Calculated properties

According to LC-ωPBE-D3(BJ)/SMD//B3LYP-D4, the splitting of SiF₃-OH at its Si-O bond by H₂PO₄⁻ dissolved in water (microsolvated by 3 extra waters, 1 mol/L etchant, associative route) (remark: this method missed its lab check; in ωB97M-V/SMD it lies below a neighboring minimum, so is no barrier from that side) has a ΔG of TS2 vs. separated reactants (H transfer, 25 °C) of 1.2 kJ mol⁻¹.
According to ωB97M-V/SMD//B3LYP-D4, the reaction in which Br₂ in water oxidizes the zinc–selenium bond of the ZnSe model cluster Zn(OH)(H₂O)₂-SeH (stepwise oxidation mechanism, 3 additional explicit waters, etchant concentration 1 mol/L) (remark: this method missed its lab check; in ωB97M-V/SMD it lies below a neighboring minimum, so is no barrier from that side; includes the metal's uptake of water; the metal may hold too few waters) has a Gibbs energy of the second transition state relative to the separated reactants (Zn-Se breaks and Br-Br breaks, 25 °C) of -55.4 kJ/mol.